Compound & System & Method & Remark & Adsorption energy for molecular (undissociated) adsorption, negative if favourable [eV] \\
\hline
Mo(110) (clean surface) & bis(acetylacetonato)dioxomolybdenum adsorbed, A = 1.54 nm² per cell & r2SCAN+rVV10 & the adsorbed molecule has a nearly broken bond & -6.31 \\